ordered Hg0.5Cd0.5Te (Cm, #8)
functional: r2SCAN+rVV10
conduction-band effective mass: 0.04 m₀